First-principles data

- Mo(CH2CHCHCH2)(CH2CHCHCH)* → Mo(CH2CHCHCH2)* + CH2CHCHCH* on Mo(110): optB88-vdW//rev-vdW-DF2 (remark: this method puts whole depositions too far uphill) reaction energy (each species adsorbed separately) -0.11 eV
- the reaction CH3C(CH2)(CH3)NH2* → CH3C(CH)(CH3)NH2* + H* on Ru(0001): optB88-vdW//rev-vdW-DF2 (remark: not checked against measurements) reaction energy (each species adsorbed separately) -0.25 eV